{"compound": "M-type LuTaO4", "system": "missing oxygen atom", "method": "the study of a defect (r²SCAN, against HSE06's band edges)", "O vacancy formation energy under O-poor conditions with the Fermi level at mid-gap [eV]": 0.09}
{"compound": "BiScO3", "space_group": "No. 161", "system": "missing oxygen atom", "method": "the study of a defect (r²SCAN, against HSE06's band edges)", "O vacancy formation energy under O-poor conditions with the Fermi level at mid-gap [eV]": 1.66}
{"compound": "K2Ta4O11", "space_group": "R-3c", "system": "O vacancy", "method": "the study of a defect (r²SCAN, against HSE06's band edges)", "O vacancy formation energy under O-poor conditions with the Fermi level at mid-gap [eV]": -1.61}
{"compound": "thortveitite-type Sc2Ge2O7", "system": "missing oxygen atom", "method": "the study of a defect (r²SCAN, against HSE06's band edges)", "O vacancy formation energy under O-poor conditions with the Fermi level at mid-gap [eV]": 0.18}
{"compound": "Sc3RhO6", "space_group": "R-3", "system": "O vacancy", "method": "the study of a defect (r²SCAN, against HSE06's band edges)", "O vacancy formation energy under O-poor conditions with the Fermi level at mid-gap [eV]": 2.95}
{"compound": "Ta2W2O11", "space_group": "No. 166", "system": "missing oxygen atom", "method": "the study of a defect (r²SCAN+rVV10, against HSE06's band edges)", "O vacancy formation energy under O-poor conditions with the Fermi level at mid-gap [eV]": 1.02}
{"compound": "zircon-type ScPO4", "space_group": "I41/amd", "system": "O vacancy", "method": "the study of a defect (r²SCAN, against HSE06's band edges)", "O vacancy formation energy under O-poor conditions with the Fermi level at mid-gap [eV]": 1.31}
{"compound": "Pb4Zr3TiO12", "space_group": "No. 107", "system": "missing oxygen atom", "method": "the study of a defect (r²SCAN, against HSE06's band edges)", "O vacancy formation energy under O-poor conditions with the Fermi level at mid-gap [eV]": 0.20}
{"compound": "MgGaAlO4", "space_group": "No. 91", "system": "missing oxygen atom", "method": "the study of a defect (r²SCAN, against HSE06's band edges)", "O vacancy formation energy under O-poor conditions with the Fermi level at mid-gap [eV]": 1.78}